DFT-r2SCAN run on Zn at the coincidence interface of Cu(111) with N-terminated WC-type TaN(0001), one solute atom per 0.66 nm², matched at 4:3 surface cells, rotated by 30°, TaN strained by -0.6% and -0.6% (remark: not checked against measurements; an idealized interface, with no sites tried inside the TaN) finished: segregation energy from a substitutional site in bulk Cu (negative if bound) (most stable site) = -0.05 eV
DFT-r2SCAN run on manganese at the coincidence interface of copper (111) with silicon-terminated 3C-SiC(111), solute replacing the most compressed Cu atom, one per 0.72 nm², 13:9 surface-cell coincidence, 13.9° rotation, strain on SiC -1.4% and -1.4% (remark: not checked against measurements; an idealized interface, with no sites tried inside the SiC) finished: segregation energy from a substitutional site in bulk Cu (negative if bound) = 0.03 eV